DFT results

Compound; Case; Functional; Hf-O distance (new bond in the first product) [Å]; Hf-O Mayer bond order (new bond in the first product); Hirshfeld charge on the Hf in the first product [e]; H-Cl distance (new bond in the second product) [Å]; H-Cl Mayer bond order (new bond in the second product)
gas-phase reaction HfCp2Cl2 + C6H5OH → Hf(OC6H5)Cp2Cl + HCl; "second reactant: a molecular model of a phenolic hydroxyl; surface modeled: an oxidised carbon mask, or a resist"; ωB97X-D3(BJ); 1.98; 0.95; 0.57; 1.28; 0.99